{"compound": "orthorhombic Mg4 Ni1 Rh1", "space_group": "Cmmm", "method": "r²SCAN-L", "heat of formation [eV atom⁻¹]": -0.3}
{"compound": "tetragonal Ge2 Y1", "space_group": "I4/mmm", "method": "PET-OMAD-S (machine-learned potential)", "remark": "without LO-TO splitting", "ω_max(Γ) [cm⁻¹]": 275}